Simulation summary

V2MoCr (Fm-3m, No. 225); WC; N(E) within ~0.4 eV of EF 1.002 states/eV per atom
Ta4Mo3Ir (Pmmm); DFT-LDA; N(E) within ~0.4 eV of EF 0.541 states/eV per atom
Heusler TaCo2Al; PBEsol+DMFT; highest long-lived on-site d-electron moment in the paramagnetic (PM) phase 0.499 Bohr magnetons; maximum instantaneous local moment of a d shell 1.456 Bohr magnetons
SrPbTi2O6 (C2/m, No. 12); HSE06 hybrid DFT; calculated widest gap in the density of states around EF 3.956 eV; calculated electronic gap between occupied and empty levels 3.956 eV [experiment: Pb0.5Sr0.5TiO3 (alloy): optical gap = 3.55 eV (film)]
Zr6CuGa2 (P31m, No. 157); r2SCAN meta-GGA; length of lattice vector a 7.802 Å; unit-cell parameter c 3.450 Å
BaPtAuBi2 (P21/m); PET-OMAD-S (machine-learned potential); bulk modulus K 69 GPa
Ti4CO5 (C2/m, No. 12); DFT-LDA; heat of formation -2.84 eV per atom
Fe2Pd8Sb (C2/m, No. 12), (100)-oriented surface, 13.3 Å thick film; DFT (PBEsol); workfunction 4.52 eV